At the DFT-HSE06 level, C on Si's site with added H near the interface of nitrided SiO2 on the polar faces of 4H-SiC (0.7 Å deep on the 4H-SiC side of interface 1, nitrided SiO2/Si-face 4H-SiC(0001)) (remark: one site in one model; not checked against measurements) shows a ΔE_b (positive if bound) with respect to H_i 4.9 Å deep in the 4H-SiC, E_F = E_CBM(4H-SiC) of 2.29 eV.